DFT results

| formula | space group | case | functional | remark | surface energy [J/m2] |
|---|---|---|---|---|---|
| Nb4Ni (010) surface | Fmmm | 6.4 Å slab | MACE-MPA-0 (machine-learned potential) | - | 2.02 |
| Ru4Ni (010) surface | Immm | 3.7 Å slab | r2SCAN | - | 3.03 |
| AuAgIn (110) surface | I4mm | 7.6 Å slab | PBEsol | - | 0.60 |
| Co4Ni (010) surface | Immm | 7.0 Å slab | HSE12s | doubtful: it includes the strain energy of another functional's geometry | 1.39 |
| BaSr3Cu2 (110) surface | C2/m | 4.2 Å slab | PET-OMat-S (machine-learned potential) | - | 0.42 |
| Y3Ge2 (100) surface | P4/mbm | 7.5 Å slab | r2SCAN+D3(BJ) | - | 1.52 |
| Ga2Te5 (101) surface | I4/m | 15.4 Å slab | HSE06 | - | 0.25 |
| HfZrCN (100) surface | I-4m2 | 4.6 Å slab | r2SCAN | - | 1.80 |
| TiTaMoAl (110) surface | P4mm | 11.5 Å slab | GAM | doubtful: it includes the strain energy of another functional's geometry | 2.82 |
| Ga4Al2AsSb5 (100) surface | C2 | 19.2 Å slab | LDA | doubtful: it includes the strain energy of another functional's geometry | 0.72 |
| Ti3CN2 (001) surface | Cmcm | 8.5 Å slab | r2SCAN+rVV10 | - | 1.82 |
| VMo3Ga2C2 (11-20) surface | P3m1 | 7.5 Å slab | r2SCAN | - | 2.43 |